Calculated properties

r2SCAN meta-GGA run on Ag2CdSiS4 in Pmn21, -0.8% biaxial strain in the (010) plane finished: cell volume per atom = 22.1 Å^3/atom